Calculated properties

When Rb$_2$GeS$_3$ in No. 12 is calculated with Meep, on r²SCAN with the gap of HSE06, the efficiency η of a metalens zone (λ = 532 nm) is 24.7 %.
We ran Meep, on r²SCAN with the gap of HSE06 on Mo$_3$Cs$_2$O$_{10}$ in No. 15 and found that its efficiency η of a metalens zone (λ = 532 nm) is 21.7 %.
When Na2WO4 in Fd-3m is calculated with Meep, on r²SCAN with the gap of HSE06, the efficiency η of a metalens zone (λ = 532 nm) is 17.5 %.
When BaBi$_2$O$_7$B$_2$ in No. 176 is calculated with Meep, on r²SCAN+rVV10 with the gap of HSE06, the efficiency η of a metalens zone (λ = 532 nm) is 31.9 %.
When ordered Mg$_{0.75}$Hg$_{0.25}$Te in No. 215 (gap: HSE06, wavelength: 532, pitch: 239, height: 266) is calculated with an index that was given by hand (remark: with an index that was given by hand), the efficiency η of a metalens zone (λ = 532 nm) is 78 %, the film RI at 532 nm is 2.98 and the k (film, λ = 532 nm) is 0.00.
When β-germanium disulphide is calculated with Meep, on r²SCAN+rVV10 with the gap of HSE06, the efficiency η of a metalens zone (λ = 532 nm) is 48 %.
When WNb$_2$Ba$_4$O$_{12}$ in No. 166 is calculated with Meep, on r²SCAN with the gap of HSE06, the efficiency η of a metalens zone (λ = 532 nm) is 37.9 %.
We ran Meep, on r²SCAN with the gap of HSE06 on K3AuGe4 in Pmmn and found that its efficiency η of a metalens zone (λ = 532 nm) is 10.6 %.
We ran Meep, on r²SCAN with the gap of HSE06 on zincospiroffite (Zn$_2$Te$_3$O$_8$) and found that its efficiency η of a metalens zone (λ = 532 nm) is 27.3 %.
When Mg2Ga2Se2S3 in P1 is calculated with Meep, on r²SCAN with the gap of HSE06, the efficiency η of a metalens zone (λ = 532 nm) is 51.5 %.
We ran Meep, on r²SCAN with the gap of HSE06 on Ga$_2$MgGeN$_4$ in No. 31 and found that its efficiency η of a metalens zone (λ = 532 nm) is 40.1 %.
We ran Meep, on r²SCAN with the gap of HSE06 on Zn2TiO4 in P4322 and found that its efficiency η of a metalens zone (λ = 532 nm) is 35.6 %.